Task: estimate the r²SCAN+rVV10 result for the etch step (*Si)SiH3 + HCl(g) → *SiH + SiH3Cl(g) (HCl breaking the last Si-Si back bond) on Si(111) with a full layer of H, one on each top Si atom (A = 1.15 nm² per surface cell).
Answer: Si-Cl separation at the saddle point (bond formed in the reaction) 2.67 Å, Si-H separation at the saddle point (bond formed in the reaction) 1.75 Å, r(Cl-H) at the TS, bond broken 1.82 Å, Si···Si separation in the transition state, a bond that is broken 2.59 Å and lower bound for the TS imaginary mode (magnitude) 619 cm-1